DFT results

r2SCAN+rVV10 run on monoclinic C10H6N12O8 [P21/c, monoclinic] finished: C 2p PDOS per atom integrated over occupied states = 2.5, occupied C 2p band center relative to the valence band maximum = -5.42 eV, H 1s PDOS per atom integrated over occupied states = 0.7, occupied H 1s band center relative to the valence band maximum = -5.35 eV, O 2p PDOS per atom integrated over occupied states = 4.1, occupied O 2p band center relative to the valence band maximum = -3.87 eV
r2SCAN+rVV10 run on orthorhombic C12H8Br2N4Ni [Fdd2, orthorhombic] finished: V/N = 12.2 A^3/atom
r2SCAN run on orthorhombic FeGeO [Amm2, orthorhombic] finished: minimum Fe–O interatomic distance = 1.92 Å, minimum Ge–O interatomic distance = 2.15 Å, minimum Fe–Ge interatomic distance = 2.62 Å
r2SCAN run on orthorhombic VCdO3Cl [Pnma, orthorhombic] finished: electron effective mass along the b axis = 4.0 m0, electron mass parallel to the c-axis = 10 m0
r2SCAN+U+rVV10 run on trigonal lithium thallium manganese chloride LiTlMnCl6 [P312, trigonal] finished: occupied Cl 3p band center relative to the valence band maximum = -2.03 eV
r2SCAN+rVV10 shifted to the HSE06 gap run on BaMgSe2 [Pnma] finished: refractive index for 589 nm light polarised parallel to the a-axis = 2.44, b-axis refractive index at 589 nm = 2.40, n_c(589 nm) = 2.40
HSE06 run on triclinic ThP4O12 [P-1, triclinic] finished: computed minimum direct energy gap = 7.69 eV, computed band-gap energy (incl. SOC) = 7.69 eV, computed spin-orbit-corrected direct band-gap energy = 7.69 eV
HSE06 run on rhombohedral SrCoS2O8 [R-3, rhombohedral] finished: computed minimum direct energy gap = 5.05 eV